B3LYP-D4/C-PCM gives the second transition state of Ge-O bond rupture in the wet etching of GeO2 by aqueous HF2⁻ (cluster model Ge(OH)3-OGeH3) (3 further explicit waters, etchant at 1 mol/L, associative path; at this point: H transfer) a Ge-O distance (bond to the leaving group) of 1.913 Å and a magnitude of the imaginary frequency of 547 cm-1. B3LYP-D4/C-PCM gives the third transition state in the aqueous cleavage of the Ge-O bond of Ge(OH)2F-OGe(OH)3 (a cluster model of GeO2) by F⁻ (3 further explicit waters, etchant at 1 mol/L, associative path; at this point: 2 H transfers) a Ge-O distance (bond to the leaving group) of 2.003 Å and a magnitude of the imaginary frequency of 557 cm-1. B3LYP-D4/C-PCM predicts that the third intermediate in the aqueous cleavage of the Ge-O bond of Ge(OH)3-OGe(OH)3 (a cluster model of GeO2) by water (3 further explicit waters, in pure water, associative path; at this point: adduct) has a Ge-O distance (bond to the leaving group) of 2.088 Å. B3LYP-D4/C-PCM gives the fifth intermediate in the aqueous cleavage of the Ge-O bond of Ge(OH)F2-OGe(OH)3 (a cluster model of GeO2) by OH⁻ (3 further explicit waters, etchant at 1 mol/L, associative path; at this point: adduct) a Ge-O distance (bond to the leaving group) of 2.193 Å. ωB97X-D3(BJ) predicts that gaseous GeOI2⁺ (doublet, cation of: diiodooxogermanium) has a Ge-O distance of 1.743 Å, a Ge-I distance (center to ligand) of 2.375 Å, a I-Ge-I angle of 131 degrees and a I-Ge-O angle of 115 degrees. B3LYP-D4/C-PCM predicts that TS1 (aqueous Ge–O cleavage by OH⁻, GeCl3-OGeH3 cluster model of GeO2) (3 further explicit waters, etchant at 1 mol/L, associative path; at this point: Ge-O forms and H transfer) has a Ge-O distance (bond to the leaving group) of 1.738 Å, a magnitude of the imaginary frequency of 40 cm-1, a Ge-O distance (forming bond) of 3.099 Å and an angle between the forming bond and the bond to the leaving group of 72 degrees. B3LYP-D4/C-PCM gives the first intermediate in the aqueous cleavage of the Ge-O bond of GeCl2(OH)-OGeH3 (a cluster model of GeO2) by HF with H3O⁺ (3 further explicit waters, etchant at 1 mol/L, its parts already together, associative path; at this point: adduct) a Ge-O distance (bond to the leaving group) of 1.793 Å, a Ge-F distance (new bond) of 1.858 Å and an angle between the new bond and the bond to the leaving group of 90 degrees. B3LYP-D4/C-PCM predicts that the second activated complex formed as F⁻ breaks the Ge–O bond of Ge(OH)2F-OGe(OH)3 (a cluster mimicking GeO2) in aqueous solution (3 further explicit waters, etchant at 1 mol/L, associative path; at this point: Ge-O forms) has a Ge-O distance (bond to the leaving group) of 1.837 Å, a magnitude of the imaginary frequency of 76 cm-1, a Ge-O distance (forming bond) of 3.034 Å and an angle between the forming bond and the bond to the leaving group of 87 degrees. B3LYP-D4/C-PCM gives the first intermediate in the cleavage of the Ge–O bond of the GeO2 cluster model Ge(OH)3-OGe(OH)3 by HF in aqueous solution (3 further explicit waters, etchant at 1 mol/L, associative path; at this point: adduct) a Ge-O distance (bond to the leaving group) of 1.892 Å, a Ge-F distance (new bond) of 1.875 Å and an angle between the new bond and the bond to the leaving group of 179 degrees. B3LYP-D4/C-PCM predicts that the sixth transition state in the aqueous cleavage of the Ge-O bond of GeCl3-OGeH3 (a cluster model of GeO2) by H2O2 (keeping its O-O bond) (3 further explicit waters, etchant at 1 mol/L, associative path; at this point: H transfer) has a Ge-O distance (bond to the leaving group) of 2.029 Å and a magnitude of the imaginary frequency of 331 cm-1. PBE0-D3(BJ) predicts that gaseous Ge(OH)3 has a Ge-O distance (centre to ligand) of 1.774 Å, an intrinsic atomic orbital charge on the central Ge of 1.23 e and a Bader charge on the central Ge of 1.81 e. B3LYP-D4/C-PCM gives the third transition state in the aqueous cleavage of the Ge-O bond of Ge(OH)2F-OGe(OH)3 (a cluster model of GeO2) by water (3 further explicit waters, in pure water, associative path; at this point: H transfer) a Ge-O distance (bond to the leaving group) of 1.935 Å and a magnitude of the imaginary frequency of 504 cm-1. B3LYP-D4/C-PCM predicts that the second intermediate in the aqueous cleavage of the Ge-O bond of GeH3-OH by HF (3 further explicit waters, etchant at 1 mol/L, associative path; at this point: adduct) has a Ge-O distance (bond to the leaving group) of 2.339 Å, a Ge-F distance (new bond) of 1.900 Å and an angle between the new bond and the bond to the leaving group of 177 degrees. B3LYP-D4/C-PCM predicts that the first intermediate in the aqueous cleavage of the Ge-O bond of Ge(OH)3-OSi(OH)3 (a cluster model of SiGe's oxide) by water (3 further explicit waters, in pure water, associative path; at this point: adduct) has a Ge-O distance (bond to the leaving group) of 1.843 Å. B3LYP-D4/C-PCM gives the third transition state in the aqueous cleavage of the Ge-O bond of Ge(OH)3-OGe(OH)3 (a cluster model of GeO2) by HF (3 further explicit waters, etchant at 1 mol/L, associative path; at this point: Ge-O breaks) a Ge-O distance (bond to the leaving group) of 2.639 Å and a magnitude of the imaginary frequency of 39 cm-1. B3LYP-D4/C-PCM predicts that the second intermediate in the aqueous cleavage of the Ge-O bond of Ge(OH)2F-OSiH3 (a cluster model of SiGe's oxide) by HF2⁻ (3 further explicit waters, etchant at 1 mol/L, associative path; at this point: adduct) has a Ge-O distance (bond to the leaving group) of 1.919 Å. B3LYP-D4/C-PCM gives the second transition state in the aqueous cleavage of the Ge-O bond of Ge(OH)3-OSiH3 (a cluster model of SiGe's oxide) by NH2OH (by its O) (3 further explicit waters, etchant at 1 mol/L, associative path; at this point: Ge-O breaks and H transfer) a Ge-O distance (bond to the leaving group) of 2.269 Å and a magnitude of the imaginary frequency of 122 cm-1. B3LYP-D4/C-PCM predicts that the first intermediate in the aqueous cleavage of the Ge-O bond of Ge(OH)2F-OGe(OH)3 (a cluster model of GeO2) by acid hydrolysis with H3O⁺ (3 further explicit waters, etchant at 1 mol/L, associative path; at this point: adduct) has a Ge-O distance (bond to the leaving group) of 1.778 Å. B3LYP-D4/C-PCM predicts that the intermediate in the aqueous cleavage of the Ge-O bond of Ge(OH)3-OSiH3 (a cluster model of SiGe's oxide) by F⁻ (3 further explicit waters, etchant at 1 mol/L, associative path; at this point: adduct) has a Ge-O distance (bond to the leaving group) of 1.861 Å, a Ge-F distance (new bond) of 1.898 Å and an angle between the new bond and the bond to the leaving group of 179 degrees. B3LYP-D4/C-PCM predicts that the first transition state for NH3-assisted hydrolysis of the Ge–O bond in Ge(OH)3-OGe(OH)3 (GeO2 cluster model) in aqueous solution (3 further explicit waters, etchant at 1 mol/L, associative path; at this point: Ge-O forms and H transfer) has a Ge-O distance (bond to the leaving group) of 1.803 Å, a magnitude of the imaginary frequency of 733 cm-1, a Ge-O distance (forming bond) of 2.052 Å and an angle between the forming bond and the bond to the leaving group of 87 degrees. B3LYP-D4/C-PCM predicts that the second transition state in the aqueous cleavage of the Ge-O bond of Ge(OH)3-OGe(OH)3 (a cluster model of GeO2) by NH2OH (by its O) (3 further explicit waters, etchant at 1 mol/L, associative path; at this point: H transfer) has a Ge-O distance (bond to the leaving group) of 1.999 Å and a magnitude of the imaginary frequency of 629 cm-1. B3LYP-D4/C-PCM predicts that the third transition state in the aqueous cleavage of the Ge-O bond of GeCl(OH)2-OGeH3 (a cluster model of GeO2) by water (3 further explicit waters, in pure water, associative path; at this point: H transfer) has a Ge-O distance (bond to the leaving group) of 1.870 Å and a magnitude of the imaginary frequency of 574 cm-1. B3LYP-D4/C-PCM predicts that the first intermediate in the aqueous cleavage of the Ge-O bond of Ge(OH)3-OSiH3 (a cluster model of SiGe's oxide) by H2SO4 (3 further explicit waters, etchant at 1 mol/L, its parts already together, associative path; at this point: adduct) has a Ge-O distance (bond to the leaving group) of 1.768 Å. ωB97X-D3(BJ) gives gaseous Ge(O)H2⁻ (doublet, anion of: dihydridooxogermanium) a Ge-O distance of 1.702 Å, a Ge-H distance (center to ligand) of 1.599 Å, a H-Ge-H angle of 102 degrees and a H-Ge-O angle of 114 degrees. B3LYP-D4/C-PCM predicts that the third transition state in the aqueous cleavage of the Ge-O bond of GeF3-OSiH3 (a cluster model of SiGe's oxide) by H2O2 (keeping its O-O bond) (3 further explicit waters, etchant at 1 mol/L, associative path; at this point: H transfer) has a Ge-O distance (bond to the leaving group) of 1.921 Å and a magnitude of the imaginary frequency of 444 cm-1. B3LYP-D4/C-PCM gives the intermediate for Ge-O bond breaking in aqueous H3PO4 etching of GeO2 (cluster model Ge(OH)3-OGe(OH)3) (3 further explicit waters, etchant at 1 mol/L, associative path; at this point: adduct) a Ge-O distance (bond to the leaving group) of 1.797 Å.